When the reaction Rh(acac)* + O* → Rh* + CH3C(O)2CHC(CH3)O* on Rh(111) (acac: acetylacetonate) is calculated with rev-vdW-DF2 (remark: the saddle is only one stage's, and another may be higher; DFT didn't follow the whole path), the Rh-O distance in the transition state (breaking bond) is 2.05 Å, the C-O distance in the transition state (forming bond) is 1.89 Å, the magnitude of the transition state's imaginary frequency (rigid slab) is 316 cm-1, the net Bader charge on the adsorbate in the transition state is -0.84 e and the zero-point correction to the forward barrier is -0.02 eV.
We ran rev-vdW-DF2 on the reaction Rh(acac)* → Rh* + acac* on Al/Rh-terminated RhAl(110) (acac: acetylacetonate) (remark: an earlier saddle may be higher) and found that its Rh-O distance in the transition state (breaking bond) is 3.57 Å, its magnitude of the transition state's imaginary frequency (rigid slab) is 58 cm-1, its net Bader charge on the adsorbate in the transition state is -1.75 e and its zero-point correction to the forward barrier is -0.01 eV.